Calculated properties

Crystal & Symmetry & System & Method & Remark & Result \\
\hline
structural model 2 of SiO$_2$ on (001)-oriented Si & - & Si atom (bonded to 3 O at 1.64 to 1.65 Å and 1 Si at 2.49 Å; 1.4 Å from the defect's centre; 4.1 Å into the amorphous SiO2 from the interface) at an O vacancy (charge 0; 5.2 Å into the amorphous SiO2 from the interface) in a stack & PBEsol ΔSCF on HSE06 geometries & atoms' shifts narrowly missed their lab check; one small model of the interface; the frozen core made Si's shifts 12% too large in test molecules & core-level Si 2p binding-energy shift (relative to the same atom without the defect) -0.61 eV; initial-state part of the Si 2p shift (relative to the same atom without the defect) -0.10 eV; final-state (screening) part of the Si 2p shift (relative to the same atom without the defect) -0.51 eV \\
4H-SiC with SiO$_2$ films on its polar faces (model 3) & - & Si atom (bonded to 4 C at 1.78 to 1.93 Å; 1.8 Å from the defect's centre; 1.3 Å into the 4H-SiC from the interface at the C face (000-1) of 4H-SiC) at a C dangling bond (backed by three Si) (charge -1; 0.8 Å into the 4H-SiC from the interface at the C face (000-1) of 4H-SiC) in a stack & PBEsol ΔSCF on HSE06 geometries & atoms' shifts narrowly missed their lab check; one small model of the interface; the frozen core made Si's shifts 12% too large in test molecules & core-level Si 2p binding-energy shift (relative to the same atom without the defect) -0.95 eV; initial-state part of the Si 2p shift (relative to the same atom without the defect) -0.91 eV; final-state (screening) part of the Si 2p shift (relative to the same atom without the defect) -0.04 eV \\
diamond cubic Si & Fd-3m & interstitial F next to interstitial F, charge 0, atom: Si with 4 Si at 2.28 to 2.37 Å and 1 F at 2.55 Å, 2.5 Å from the defect & r2SCAN ΔSCF & such values missed their lab check; one k-point can split like atoms by about 0.3 eV; the frozen core may make Si's shifts 10 to 20% too large & core-level Si 2p binding-energy shift (relative to the perfect crystal) -0.31 eV; initial-state part of the Si 2p shift (relative to the perfect crystal) -0.31 eV; final-state (screening) part of the Si 2p shift (relative to the perfect crystal) 0.00 eV \\